DFT results

| Compound | Symmetry | Theory | ΔH_f [eV per atom] |
|---|---|---|---|
| TiHfSe2Te2 | P3m1 | rev-vdW-DF2 | -1.00 |